formula & space group & system & measured & theory & remark & result \\
\hline
alpha-Si3N4 & - & neutral vacant N site (site 1 of 4), 28-atom cell & - & DFT (PBE) & - & total spin magnetic moment of the cell 1 Bohr magnetons; largest atomic spin magnetic moment 0.093 Bohr magnetons \\
cubic GaP (110) surface & - & 7.8 Å film & bulk GaP (sphalerite, F-43m): band gap = 2.24 eV (298 K) & PBE0@PBE & - & computed energy band gap 2.6 eV \\
Fe4S2TeSe & - & two-dimensional structure & - & DFT (r2SCAN) & doubtful & work function Φ 4.9 eV \\
Al3PAs2 & P3m1 & (11-20) surface, 4.0 Å film & - & r2SCAN+D3(BJ) & doubtful: it includes the strain energy of another functional's geometry & surface energy 0.8 J/m2 \\
Pb2LaNbS2O4 & Pmm2, no. 25 & - & - & DFT (PBEsol) & - & theoretical density 6.208 g/cc; average nearest-neighbor distance ⟨dNN⟩ 2.160 Å; unit-cell parameter a 4.160 Å; lattice parameter b 7.823 Å; c-axis length 6.364 Å; average O nearest-neighbor distance 1.962 Å \\
MgFeF4 & - & (100) film, about 10 Å thick ({110} on the underlying tetragonal axes), with Cl for the outermost F & - & DFT (PBEsol) & - & work function Φ 6.1 eV \\
rock-salt LiCl & Fm-3m & (001) surface, 10.1 Å film & - & PET-MAD-S 1.6 (machine-learned potential) & - & surface energy 0.2 J/m2 \\
CuCrBr4 & P2/m, no. 10 & two-dimensional structure, 2 layers & - & optB88-vdW & - & net magnetic moment μ 0.5 μB per atom \\
LiBGeO4 (100) surface & I-4, no. 82 & 9.1 Å film & - & RPBE & - & computed direct band gap 3.422 eV \\
face-centered cubic Ag (001) surface & - & 12.2 Å film & - & DFT (LDA) & - & density of states within about 0.2 eV of the Fermi energy 0.285 states/eV per atom \\
ZrMoN2 & P-6m2 & - & - & MACE-MPA-0 (machine-learned potential) & doubtful: it relaxed to a cell whose proportions differ from the given one's by over 8% & lowest zone-centre optic mode frequency (negative when imaginary) -87.74 cm^-1 \\
TlAlSSe & R3m, no. 160 & neutral vacant S site, 28-atom cell & - & DFT (PBEsol) & - & average outward displacement of the defect's nearest neighbors 0.320 Å; maximum displacement of a host atom from its unrelaxed position 0.329 Å \\
BiSbTe3 & R3m, no. 160 & two-dimensional structure, 3 layers & - & PBE+D3(BJ) & doubtful & EA 4.4 eV \\
WSiC2 (010) surface & Pmn21, no. 31 & 19.9 Å film & - & DFT (PBE) & - & work function Φ 4.5 eV \\
α-PbF2 (010) surface & - & 7.8 Å film & - & rVV10 & - & IP 6.9 eV \\
NaSb (001) surface & P21/c, no. 14 & 11.0 Å film & - & DFT (r2SCAN) & - & average nearest-neighbor distance ⟨dNN⟩ 3.032 Å; vertical distance between the film's topmost and bottommost nuclei 9.630 Å; closest atom–atom distance 2.864 Å \\
SnSiGe2 & R3m, no. 160 & neutral vacant Sn site, 28-atom cell, from the pure elements & - & SevenNet-0 (machine-learned potential) & - & formation energy E_f 0.8 eV \\
hexagonal close-packed Zn (0001) surface & - & 11.6 Å film & - & DFT (PBEsol) & - & density of states within about 0.2 eV of the Fermi energy 0.189 states/eV per atom \\
Si3C & P3m1, no. 156 & P atom occupying a C lattice site, 1 in 9 & - & DFT (LDA) & - & density of states within about 0.4 eV of the Fermi energy 0.232 states/eV per atom \\
HfWC & - & (11-20) film, about 8 Å thick & - & DFT (r2SCAN) & - & density of states within about 0.2 eV of the Fermi energy 0.626 states/eV per atom \\
In3AlO6 & R3 & - & - & DFT (PBE) & - & unit-cell parameter a 5.384 Å; c-axis length 14.25 Å \\
Sc2VN3 (10-10) surface & P-3m1, no. 164 & 8.0 Å film & - & r2SCAN+D3(BJ) & - & computed energy band gap 0.0 eV \\
Ba2MgInSi2 & Pmm2, no. 25 & - & - & DFT (r2SCAN) & - & density of states within about 0.4 eV of the Fermi energy 0.423 states/eV per atom \\
Al2SeS & - & Cd atom occupying an Al lattice site (next to 1 Al and 3 S) in a sheet, 12.5% Cd & - & RPBE & doubtful & EA 6.0 eV \\